compound & space group & system & theory & remark & result \\
\hline
Hf2 S4 Se2 Zr1 & - & 2D form & HSE12 & doubtful & electron affinity χ 4.7 eV \\
orthorhombic Ag2 Au1(100) & Immm & t$_{film}$ = 7.1 Å & DFT-r2SCAN & - & average nearest-neighbor distance 2.831 angstrom; film thickness (nucleus to nucleus) 5.659 angstrom; separation of the closest pair of atoms 2.805 angstrom \\
monoclinic Sn2 Te5(100) & C2/m & t$_{film}$ = 17.5 Å & SevenNet-l3i5 (machine-learned potential) & - & E$_{surf}$ 0.1 J/m^2 \\
cubic Ga2 N1 Ta3(001) & P4$_{1}$32 & t$_{film}$ = 3.5 Å & r2SCAN+rVV10 & - & density of states N(E) averaged over approximately E$_{F}$ ± 0.2 eV 0.617 states/eV per atom \\